Computed values

Q: What does HSE06 give for vacancy-ordered double perovskite cesium hexachlorotechnetate?
A: The calculated E_gap is 3.26 eV.